Simulation summary

Task: estimate the PET-OMat-S+D3(BJ) (machine-learned potential) result for rhombohedral LaCdGeI (No. 166) (remark: without LO-TO splitting).
Answer: top zone-centre optical mode 188 1/cm

Q: What does BEEF-vdW give for tetragonal KGaPbS$_4$ (No. 82)?
A: The CBM effective mass is 0.84 mₑ.